Simulation summary

PbLaLiP2 (space group Pmmm), +0.75% uniaxial strain along [100] / PET-MAD-S 1.6 (machine-learned potential) / energy relative to the unstrained cell 0.393 meV/atom / uniaxial stress, positive in tension 0.721 GPa
rutile SnO2 (space group P42/mnm), -1.6% biaxial strain in the (001) plane / MACE-MPA-0 (machine-learned potential) / energy relative to the unstrained cell 5.420 meV/atom / mean in-plane stress, positive in tension -4.416 GPa